Simulation summary

Q: What does r2SCAN+D4 give for CsBiSeS (Cm)?
A: The average high-frequency dielectric constant is 7.469 and the isotropically averaged refractive index n(λ → ∞) is 2.733.

Q: What does r²SCAN give for In₂SbPS₆ (Pmn2₁) (remark: doubtful)?
A: The average high-frequency dielectric constant is 7.460 and the isotropically averaged refractive index n(λ → ∞) is 2.731.

Q: What does GGA-PBEsol give for YScGeO₅ (C2/c)?
A: The average high-frequency dielectric constant is 4.157 and the isotropically averaged refractive index n(λ → ∞) is 2.039.

Task: estimate the GGA-PBEsol result for MgZnCd₂Te₄ (Cm) ((010) plane strained biaxially by -1.5%) (remark: doubtful).
Answer: average high-frequency dielectric constant 7.962 and isotropically averaged refractive index n(λ → ∞) 2.822

As measured, AlN (F-43m) has an electronic permittivity of 4.2 (zinc blende). As measured, AlN (wurtzite, P63mc) has a refractive index of 2.15 (300 K, infrared).
Q: What does GGA-PBEsol give for AlN (F-43m)?
A: The average high-frequency dielectric constant is 4.646, the isotropically averaged refractive index n(λ → ∞) is 2.155 and the ne − no is 0.000.

Task: estimate the r²SCAN result for Pb₃MgS₄ (Amm2) (remark: doubtful).
Answer: average high-frequency dielectric constant 9.388 and isotropically averaged refractive index n(λ → ∞) 3.064

Q: What does r2SCAN+D3(BJ)-ATM give for MgLuAlO4 (Imma)?
A: The average high-frequency dielectric constant is 3.350 and the isotropically averaged refractive index n(λ → ∞) is 1.830.

Task: estimate the GGA-PBEsol result for Li₃Tl₂Br₅ (C2/m).
Answer: average high-frequency dielectric constant 4.160 and isotropically averaged refractive index n(λ → ∞) 2.040

Task: estimate the GGA-PBEsol result for Hf₃SiO₈ (I4̄2m).
Answer: average high-frequency dielectric constant 4.742, isotropically averaged refractive index n(λ → ∞) 2.178 and ne − no -0.067

Task: estimate the LDA+U result for ordered Mg₀.₅Zn₀.₅S (I4̄2d).
Answer: average high-frequency dielectric constant 4.980, isotropically averaged refractive index n(λ → ∞) 2.232 and ne − no 0.015

Q: What does GGA-PBEsol give for AgCd₂InS₄ (I4̄2m) (remark: doubtful)?
A: The average high-frequency dielectric constant is 7.459 and the isotropically averaged refractive index n(λ → ∞) is 2.731.

Task: estimate the GGA-PBEsol result for Ti2Pt2InBi (I-42d) (remark: doubtful).
Answer: average high-frequency dielectric constant 23.20 and isotropically averaged refractive index n(λ → ∞) 4.817